DFT results

Within r2SCAN+rVV10, the band of the bend of OH bonded to Hf and In (the lower in wavenumber of 2 such; one mode per cell) at the reacting site after the step O-H* + InMe3 → O-InMe2* + CH4 on OH-covered monoclinic HfO₂(-111) (2.3 terminal OH nm⁻², 2.3 bridging OH nm⁻²) (cell area 1.3 nm²) (remark: not checked against measurements; noisy force constants; the product may have lower forms) is found to have an infrared intensity per cell for polarization perpendicular to the surface of 0.7 km/mol.